Ge(SiH3)(OH)2-SiH3 + HO2⁻ reaction in aqueous solution (Ge–Si bond oxidation, SiGe cluster model), multistep oxidation in 1 M etchant with 6 extra explicit solvent waters
functional: ωB97M-V/C-PCM//B3LYP-D4
remark: this method missed its lab check; the change with temperature is unreliable; ωB97M-V's barriers for Ge and SiGe are far above those from measured etch rates
log10 of the pseudo-first-order Eyring rate constant per bond in s⁻¹ at 80 °C and 1 mol/L etchant: 10.2